DFT results

Q: What does HSE06 give for N substituting for O in Hf2Zr2C3O in R-3m (1 in 4)?
A: The density of states within about 0.4 eV of the Fermi level is 0.232 states/eV per atom.

Task: estimate the r²SCAN+rVV10 result for Cl on the C site (Cl(C)) in trinickel carbide in R-3c, No. 167 (1 in 8).
Answer: substitution energy 2.4 eV

Task: estimate the LDA result for a freestanding sheet of MnCrSe₄ in P2/m, No. 10 (2 layers).
Answer: calculated band gap 0.0 eV

Task: estimate the r²SCAN+D3(BJ) result for ordered Al₀.₅In₁.₅O₃ in Imm2, No. 44.
Answer: mean electron effective mass 0.23 electron masses

Task: estimate the r2SCAN result for a neutral Ga antisite on the As site (Ga(As)) in CuPt-ordered GaP₀.₅As₀.₅ in R3m, No. 160 (28-atom cell).
Answer: calculated widest gap near the Fermi level 0.884 eV and calculated gap between filled and empty levels 0.000 eV
Experimentally, undoped GaP0.5As0.5 (alloy, F-43m) has a band gap of 2.05 eV.

Q: What does PBEsol+DMFT give for rhombohedral divanadium trioxide?
A: The largest lasting moment of a d shell in the paramagnet is 1.640 μB, the largest instantaneous moment of a d shell is 2.065 μB and the mass enhancement of the quasiparticles is 4.968.

Q: What does r2SCAN give for Ga on the Be site (Ga(Be)) in Zn₃BeSe₄ in I-42m, No. 121 (1 in 4)?
A: The substitution energy is 1.9 eV.

Task: estimate the PBEsol result for a thin film exposing the (110) face of lanthanum dititanate (about 12 Å thick (on the ordered crystal's own axes)).
Answer: ionization potential 6.1 eV

Task: estimate the r²SCANh result for Cl substituting for O (site 1 of 3) in Ba2CuSi2O7 in P-421m (1 in 28).
Answer: calculated gap between filled and empty levels 0.000 eV, net spin moment of the cell 3 μB and largest spin moment on one atom 0.702 μB

Q: What does r2SCAN give for the (11-20) facet of GaPt₂Mg₄Ge in P-6m2, No. 187 (8.7 Å film)?
A: The work function is 4.2 eV.

Task: estimate the HSE06 result for the (110) facet of AgMg₃Ba₄ in P4/mmm, No. 123 (14.8 Å film).
Answer: calculated band gap 0.0 eV

Q: What does optB88-vdW give for La₄GeAs₂ in I-42d, No. 122?
A: The density of states within about 0.4 eV of the Fermi level is 0.841 states/eV per atom.

Q: What does r²SCAN+SOC give for the (11-20) facet of Ir₂RuSi₂ in P-3m1, No. 164 (11.9 Å film)?
A: The work function is 4.9 eV.

Q: What does PBEsol give for the (10-10) surface of Sc2Rh3Ga in P-3m1 (7.6 Å film)?
A: The surface energy is 2.1 J/m².

Task: estimate the r2SCAN result for a neutral Zn antisite on the Sn site (Zn(Sn)) in SnZn₂Mg₃ in P4/mmm, No. 123 (54-atom cell).
Answer: mean outward shift of the defect site's first shell of neighbours -0.080 Å and largest shift of a host atom 0.101 Å

Task: estimate the HSE06 result for TiSmGe in I4/mmm, No. 139.
Answer: density of states within about 0.2 eV of the Fermi level 0.373 states/eV per atom, spin polarisation near the Fermi level 45.75 % and largest spin moment on one atom 5.404 μB